Computed values

Q: What does r2SCAN+rVV10 give for Co₃Zn₂Pb (No. 164)?
A: The calculated energy gap is 0.0 eV.

Task: estimate the HSE06 result for NbW₃Co₈ (No. 115).
Answer: calculated energy gap 0.0 eV

Q: What does HSE06 give for NaNbS₂ (No. 187) (-3% biaxial strain in the (0001) plane, other dimensions held)?
A: The calculated energy gap is 1.1 eV.

Task: estimate the HISS result for TaCo₂ (No. 227) (-0.75% biaxial strain in the (001) plane).
Answer: calculated energy gap 0.0 eV

Task: estimate the PBEsol result for Pd₃AuSn₆ (No. 166).
Answer: calculated energy gap 0.0 eV

Q: What does HSE06 give for MgPb₃TeS₂Se (No. 1)?
A: The calculated energy gap is 1.1 eV.

Q: What does HSE06 give for MgLi₂GeS₄ (No. 121) (on the lattice of MgLi2SnS4)?
A: The calculated energy gap is 3.6 eV.

Task: estimate the PBEsol+D3(BJ) result for ordered InTe₀.₂₅S₀.₇₅ (No. 12) (Cm order with 50% unlike pairs).
Answer: calculated energy gap 1.0 eV